Within DFT-PBEsol, an isolated Ga adatom on Mo(110) (remark: the same calculation in r2SCAN+rVV10 missed its lab check on barriers) is found to have a lowest-barrier direction's hop activation energy of 0.430 eV. Within DFT-PBEsol, a single Co adatom on Al(111) with Ge in a quarter of its top layer (remark: not checked against measurements; the adatom is metastable, as it's lower once it enters or rearranges the surface; functionals disagree on its spin; the added element's arrangement is assumed) is found to have a lowest-barrier direction's hop activation energy of 0.326 eV and an activation barrier for atomic exchange between the adatom and the surface layer of 0.007 eV.